formula & space group & method & result \\
\hline
triclinic OsTl6F12 & P-1 & r2SCAN & electrons per atom (filled shells, Tl 6s) 1.6; band centre from the valence band top (filled shells, Tl 6s) -3.76 eV; electrons per atom (filled shells, Tl 6p) 0.5; band centre from the valence band top (filled shells, Tl 6p) -4.27 eV; electrons per atom (filled shells, Os 5d) 5.4; band centre from the valence band top (filled shells, Os 5d) -3.94 eV \\
monoclinic Co4MgLa8 & C2/m & r2SCAN & net moment 0.00 μB/atom \\
CaY2Rh2 & P4/mbm & r2SCAN & shear modulus 21.3 GPa; Young's modulus 58.6 GPa; Poisson ratio 0.38; density 6.16 g/cm³; hydrostatic bulk modulus 79.4 GPa; universal anisotropy index 0.82 \\
Au4Bi3Sb & Pm-3m & r2SCAN+rVV10 & states at the Fermi level 0.48 per eV per atom \\
RbNa2Au3As2 & R-3m & r2SCAN+rVV10 & electron mass (in the ab plane) 0.16 m_e; electron mass (along c) 0.66 m_e \\
Mg4MnPt15 & P4/mmm & r2SCAN & mean Bader basin volume (Mg) 4.9 Å³; mean Bader basin volume (Mn) 9.5 Å³; mean Bader basin volume (Pt) 18.2 Å³ \\
Cs2VF6 & Cmcm & r2SCAN+U & elastic constant (C44) 11.5 GPa; elastic constant (C55) 10.5 GPa; elastic constant (C66) 16.5 GPa \\
Ag3IrF6 & P21/c & r2SCAN & distance to the next valence band 0.00 eV \\
orthorhombic Bi2RhMg6 & Immm & r2SCAN+rVV10 & plasma frequency 3.00 eV; rms Fermi velocity 5.52 ×10⁵ m/s; resistivity times mean free path 32.8 ×10⁻¹⁶ Ω m²; lowest plasma frequency 2.74 eV; highest plasma frequency 3.16 eV; resistivity times mean free path along best axis 28.7 ×10⁻¹⁶ Ω m² \\
orthorhombic HfAgYS4 & Imma & r2SCAN & elastic constant (C11) 110 GPa; elastic constant (C12) 40.4 GPa; elastic constant (C13) 50.6 GPa; elastic constant (C22) 103 GPa; elastic constant (C23) 60.7 GPa; elastic constant (C33) 91.0 GPa \\
tetragonal BaNa6O4 & P4_2/nmc & r2SCAN + spin-orbit coupling & r2SCAN gap with the coupling 2.18 eV \\
BiInS2 & C2/m & r2SCAN+rVV10 & field gradient Vzz (Bi) 91.7 ×10²¹ V/m²; field gradient's asymmetry (Bi) 0.19; quadrupole coupling size (Bi) 936 MHz; highest NQR line (Bi) 155 MHz \\